Computed values

Q: What does DFT-LDA give for La2Ni2Ga in P4/mbm (remark: doubtful: it includes the strain energy of another functional's geometry)?
A: The ΔHf is -0.35 eV atom⁻¹.

Q: What does r2SCAN+SOC give for Sc2Te3 (scandium(III) telluride) in Immm (remark: doubtful: it includes the strain energy of another functional's geometry)?
A: The ΔHf is -1.41 eV atom⁻¹.